Computed values

| compound | space group | system | theory | remark | result |
|---|---|---|---|---|---|
| gas-phase dissociative ionization e⁻ + Co(MeCp)H → Co(MeCp) + H⁺ + 2 e⁻ | - | - | ωB97M-V//ωB97X-D3(BJ) | not checked against measurements | thermochemical threshold Eth(0 K) 16.48 eV |
| reaction IrO(MeCp)* → Ir(MeCp)* + O* on Ir(211) | - | - | RPBE//rev-vdW-DF2 | this method puts whole depositions too far uphill | reaction energy relative to isolated adsorbed species, without coadsorbate interactions -1.17 eV |
| H⁻ + SnI2 dissociation channel of isolated SnHI2⁻ | - | - | ωB97M-V//ωB97X-D3(BJ) | not checked against measurements | energy change on dissociation at 0 K 3.84 eV |
| Mo-substitutional Ta in freestanding ML 2H-MoTe2 | - | - | r²SCAN+rVV10 | such values missed their lab check | charge-state transition level (-/0) referenced to the VBM 0.37 eV; charge-state transition level (-/0) under the CBM 0.80 eV; CTL (0/-1) w.r.t. vacuum -4.70 eV |
| monoclinic Ga2O3 | - | O self-interstitial next to an O self-interstitial (O_i–O_i), charge +2, at a 3-fold site of O, C1 symmetry | PBEsol at r²SCAN's lattice | - | mean distance from O to 2 O neighbours (for the other of the defect's two O) 1.423 Å; mean distance from O to 2 O neighbours (for one of the defect's two O) 1.425 Å |
| a-HfO2 with 6.7 OH groups per nm² after chemisorption of Ru(DMBD)(CO)3 as Ru(DMBD)(CO)2* with loss of CO | - | reaction Ru(dmbd)(CO)2* + H2 → Ru(dmbd)(CO)2(H2) (which leaves the surface), 1.19 nm² cell | r²SCAN+rVV10 | not checked against measurements; a lower path may exist; one patch of a glass that a learned potential made; the precursor's own reaction is doubtful; the reference surface relaxed to a lower form; the saddle may be that of another motion | transition-state energy relative to the separated reactants 0.65 eV |
| bare Si(100), with buckled dimers (p(2×2)) | - | Ta atom (bonded to 5 F, and to Si of the surface) of intact adsorbed TaF5, coverage 0.85 per nm² | r²SCAN ΔSCF on r²SCAN+rVV10 geometries | not checked against measurements; partly dissociated, with a bond stretched by over 18%; less sure for a transition metal in a compound | Ta 4f7/2 BE shift, initial-state part (reference: Ta bonded to 5 F in gas-phase TaF5) -0.50 eV |
| AlHBr* dissociation to AlBr* + H* at the (110) surface of molybdenum | - | - | harmonic transition-state theory on optB88-vdW//rev-vdW-DF2 | the same calculation in rev-vdW-DF2 missed its lab check on barriers | log10 of the site-normalized backward rate constant in s⁻¹ at unit coverages, 300 °C 10.4 |
| C2H4 adsorbed on α-quartz SiO2(0001) with 9.7 geminal silanols per nm² | - | coverage 0.70 per nm², intact | RPBE-D3//r²SCAN+rVV10 | the same calculation in r2SCAN+rVV10 missed its lab check | E_ads (negative for stable adsorption) -0.21 eV |
| AlNi | Pm-3m | substitutional Fe on the Al site (Fe_Al) | RPBE | - | local magnetic moment of the Fe defect atom, positive when parallel to the cell's total moment 2.79 μ_B |
| Ge–Si bond cleavage in GeH(SiH3)2-SiH3 (a cluster model of SiGe) by OH⁻ in aqueous solution | - | 3 further explicit waters, etchant at 1 mol/L, direct path with no adduct | ωB97M-V/SMD//B3LYP-D4 | this method missed its lab check | electronic complexation energy (reactant complex minus separated reactants) -23.4 kJ mol⁻¹; Eel(INT, bond broken, new group on the center) − Eel(separated reactants) 53.6 kJ mol⁻¹; ΔE_elec of the H-transfer transition state TS2 vs. separated reactants 77.5 kJ mol⁻¹; E_elec(PC) rel. to isolated reactants -13.3 kJ mol⁻¹ |
| vitreous ZrO2 | - | reaction Zr-O + H2O → Zr-OH + H-O of one molecule with one Zr-O bond, at one 1.96 Å bond picked for a low product, with the attacked Zr bonded to 6 O, and the leaving O to 2 Zr at an angle of 146° to the bond | r²SCAN+rVV10 | a learned potential made the glass; other bonds change too | ZPVE contribution to the reactant-complex energy (w.r.t. the infinitely separated molecule and glass) 0.11 eV |